Calculated properties

Formula  System  Functional  Remark  Result
amorphous Al2O3 with 7.2 OH/nm²  reaction RuCpEt(CO)2 → Ru(C5H5)Et(CO)* + CO (RuCpEt(CO)2 = dicarbonyl(cyclopentadienyl)(ethyl)ruthenium), cell footprint 1.11 nm²  HSE06-D3(BJ)//r2SCAN+rVV10  r2SCAN+rVV10 missed its lab check on barriers; one patch of a glass that a learned potential made; the slab has a lower form  transition-state energy relative to the separated reactants 1.15 eV
pristine copper (111) substrate  Cl atom (in Cl3Si; bonded to Si; one of 2 alike) of reacted SiCl4 (split into Cl3Si (on Cu) and Cl (on Cu)), at a coverage of 1.14/nm²  PBEsol ΔSCF on r2SCAN+rVV10 geometries  its lab check passed, but had no case like this; other products may be lower  Cl 2p3/2 XPS peak position on a Fermi-referenced binding-energy scale calibrated with one measured line 198.96 eV
amorphous multicomponent oxide with In, Ga and Zn cations in a mole ratio of 1:1:4  O atom (bonded to 4 Zn; 3.66 Å from the defect) at an O vacancy holding two H (charge +2; as one H on metal and a hydroxyl; the missing O was bonded to 4 Zn; nearest metals Zn at 2.0 Å, Zn at 2.3 Å, Zn at 2.3 Å, Zn at 2.3 Å and Zn at 3.5 Å)  r2SCAN  not checked against measurements; a learned potential made the glass; without the cell's charged background, about 0.2 eV higher per unit of positive charge; with the core hole its sign may differ  initial-state O 1s core-level binding energy shift relative to the O average in the defect-free film 0.01 eV; initial-state oxygen 1s core-electron binding energy minus that of the same atom without the defect -0.27 eV
fluorinated wurtzite ZnO(10-10), with 11.9 F per nm²  ligand transfer F* + AlCl(CH3)2 → CH3* + AlFCl(CH3), which hands CH3 to a top Zn atom (originally bonded to 4 F and 1 O), 1.34 nm² cell  RPBE//r2SCAN+rVV10  r2SCAN+rVV10 missed its lab check on barriers; a higher saddle may lie on the way; a lower path may exist; the surface is metastable, as it has a lower form  E(TS) − E(adsorbed state) 0.93 eV; transition-state energy relative to the separated reactants 0.35 eV; activation energy of the reverse reaction, measured from the adsorbed products 1.07 eV; overall energy barrier, desorption included (largest energy rise from any state to any later state) 0.93 eV